Calculated properties

amorphous phase of In-Ga-Zn-O with 1:3:2 cation stoichiometry, O atom (bonded to 1 In and 2 Ga; 3.15 Å from the defect) at an O vacancy holding one H (charge -1; as H on metal; the missing O was bonded to 2 In, 1 Ga and 1 Zn; nearest metals Ga at 1.8 Å, In at 1.9 Å, Zn at 2.6 Å, In at 3.0 Å and Ga at 3.6 Å)
functional: r2SCAN
remark: not checked against measurements; a learned potential made the glass; it may ionize in a larger cell; metals trap two of the electrons, and in HSE06 such forms are almost never as stable as charge +1; without the cell's charged background, about 0.2 eV higher per unit of positive charge; with the core hole its sign may differ
initial-state O 1s core-level binding energy shift relative to the O average in the defect-free film: -0.44 eV
initial-state O 1s core-level binding energy shift relative to the same atom in the defect-free structure: -0.10 eV

unsupported (001) nanosheet of 4 cation layers taken from the Pbcn polymorph of SnO₂ (isostructural with α-PbO₂), indexed on a 4.7 × 5.7 × 5.2 Å cell, bare
functional: r²SCAN+rVV10
remark: not checked against measurements
energy of the bulk counterpart above bulk rutile (P42/mnm): 41.3 meV per cation

gaseous BiCl⁻, doublet, anion of: bismuth monochloride
functional: ωB97X-D3(BJ)
stockholder (Hirshfeld) charge on Bi: -0.56 e
stockholder (Hirshfeld) charge on Cl: -0.44 e
Hirshfeld spin population on the Bi atom: 0.95
Hirshfeld spin population on the Cl atom: 0.05

the first transition state in the aqueous oxidation of the Si-H bond of Si(SiH3)2(OH)-H (a cluster model of silicon) by HO2⁻, 3 further explicit waters, etchant at 1 mol/L, multistep oxidation; at this point: Si-O forms
functional: B3LYP-D4/C-PCM
distance between the central Si and the leaving H: 1.515 angstrom
imaginary frequency magnitude: 87 cm⁻¹
forming Si–O bond distance: 2.327 angstrom
angle between the incoming and leaving groups at the reaction center: 177 °